Simulation summary

According to HISS, Sr₂Pd₃Ge (R-3m, #166) has a calculated band gap of 0.00 eV.